First-principles data

Within PET-OMat-S (machine-learned potential), the neutral Vac_Cr defect in Al2Cr2V3 (R-3m) (supercell size: 28 atoms, reference: pure elements) is found to have a formation energy of 1.66 eV.
The K_Cs defect in CsF2 (I4/mmm) (x_K = 12.5%) was studied in PBEsol, where its density of states within about 0.4 eV of the Fermi level equals 0.452 states/eV per atom.
Within r2SCAN, the Ni_Sb defect (next to 3 Se and 3 Te) in Sb2Se2Te (R3m) (1 out of 14) (remark: doubtful: it includes the strain energy of another functional's geometry) is found to have a substitution energy of 0.59 eV.
Within PET-OMat-S (machine-learned potential), Mo2NiW3 (Amm2) is found to have a lowest optical phonon at the zone centre (negative if imaginary) of 72.66 cm⁻¹.
The Fe_Zn defect in GeO3Zn (Pnma) (1 out of 8) was studied in r2SCAN, where its net spin moment of the cell equals 4.074 μB and its largest spin moment on one atom equals 3.565 μB.
Ba2Ir2OS3 (Pm) was studied in HSE06 (remark: doubtful: it includes the strain energy of another functional's geometry), where its formation energy equals -1.27 eV/atom.
The Cu_Ir defect in Al9CaIr2 (P6/mmm) (x_Cu = 25%) was studied in r2SCAN, where its lattice constant a equals 8.066 Å, its lattice constant c equals 3.941 Å, its mean distance from the doped site to its 9 nearest neighbours equals 2.518 Å and its change in volume per atom equals -1.124 %.
Within r2SCAN+rVV10, Br6CrMgRb (11-20) (P312) (13.3 Å thick) is found to have an ionization energy of 6.94 eV.
AgGaTe3Zn (P1) was studied in PET-OMat-S (machine-learned potential), where its volume equals 31.1 Å³/atom.
CdHg2Se5Zn2 (11-20) (R3m) (4.2 Å thick) was studied in HISS, where its theoretical smallest direct gap equals 2.828 eV.
A 2D slab of CaCl2O4 (Ccce) (1 layer thick) was studied in PET-MAD-S 1.6+D3(BJ) (machine-learned potential), where its cleavage energy equals 0.38 J/m2.
GaInSe2 (Pmm2) was studied in HSE06+D3, where its theoretical smallest direct gap equals 1.491 eV.
BaCuSn (P4/nmm) was studied in PET-OMAD-S (machine-learned potential), where its volume equals 27.7 Å³/atom.
Within HSE06, LaY4In5 (P4/mmm) is found to have a density of states within about 0.4 eV of the Fermi level of 0.440 states/eV per atom.
Within MS0, Cl6K2LiSc (I4/m) is found to have a theoretical band gap of 4.71 eV.
CaSi2Zn2 (100) (I4/mmm) (8.3 Å thick) was studied in vdW-DF3-opt2 (remark: doubtful: it includes the strain energy of another functional's geometry), where its surface energy equals 0.99 J/m2.
AgCu2 (I4/mmm) was studied in OFR2, where its density of states within about 0.4 eV of the Fermi level equals 0.299 states/eV per atom.
Within SG4, MgSc4Y5 (P4/mmm) is found to have a theoretical band gap of 0.00 eV.
The (100) surface of TiW3N4 (Imm2) (4.3 Å film) was studied in r2SCAN+D3(BJ), where its surface energy equals 3.26 J/m2.
The neutral O_i defect in Co4NbSc (F-43m) (supercell size: 24 atoms, reference: pure elements) was studied in r2SCAN, where its formation energy equals -1.92 eV.
Within r2SCAN+D3(BJ)-ATM, a vanadium substitutional on Mo in a sheet of MoTe2 (1 out of 12) is found to have a work function of 5.07 eV.
The Ge_Rh defect in B2 AlRh (1 out of 32) was studied in MS0 (remark: doubtful: it includes the strain energy of another functional's geometry), where its substitution energy equals 3.96 eV.
CdMgSSe (11-20) (P3m1) (8.3 Å thick) was studied in PBEsol, where its surface energy equals 0.42 J/m2.
A 2D slab of Bi2Se2Te (R3m) (1 layer thick) was studied in r2SCAN+D3(BJ), where its mean electron effective mass equals 0.12 m_e.
Within PBEsol, a neutral As-on-In antisite (site 3 of 4) in In4Al3AsSb6 (P1) (28-atom cell, from the pure elements) is found to have a formation energy of 1.30 eV.
Within HSE12s, the N_O defect (site 2 of 2) in a sheet of Cl2MoO2 (x_N = 12.5%) is found to have an ionization energy of 8.88 eV.
Within r2SCAN, As2Ni8Sn (001) (P-1) (18.0 Å thick) is found to have a surface energy of 1.61 J/m2.
Within LDA, the Bi_Cd defect (site 2 of 3) in Cd2HgS3 (P1) (1 out of 12) (remark: doubtful: it includes the strain energy of another functional's geometry) is found to have a substitution energy of 2.07 eV.
Ag2Au2BiIn2Sb (Amm2) was studied in rMS-RPBEl, where its density of states within about 0.4 eV of the Fermi level equals 0.388 states/eV per atom.
BaGaGeH (11-20) (P3m1) (8.6 Å thick) was studied in LDA, where its ionization energy equals 3.56 eV.
Pd3Se2 (R32) was studied in PET-OMat-S (machine-learned potential), where its volume equals 19.4 Å³/atom.
Within PET-OMat-S (machine-learned potential), Co2Ni4Pt3 (C2/m) is found to have a volume of 12.6 Å³/atom.